Calculated properties

CsSb₂F₇ (space group C2/c) / r2SCAN / mean Cs Bader volume: 34.3 Å3 / mean Sb Bader volume: 20.8 Å3 / mean F Bader volume: 16.0 Å3
C₆H₁₂CaO₁₂Zn (space group C2/c) / r2SCAN+rVV10 / mean Ca Bader volume: 11.5 Å3 / mean Zn Bader volume: 8.7 Å3 / mean H Bader volume: 3.0 Å3 / mean C Bader volume: 6.3 Å3 / mean O Bader volume: 15.9 Å3
TcOs (space group P6̄m2) / r2SCAN / mean Tc Bader volume: 13.1 Å3 / mean Os Bader volume: 15.0 Å3
Y₃SbS (space group Pnma) / r2SCAN+rVV10 / mean Y Bader volume: 19.4 Å3 / mean Sb Bader volume: 41.8 Å3 / mean S Bader volume: 26.4 Å3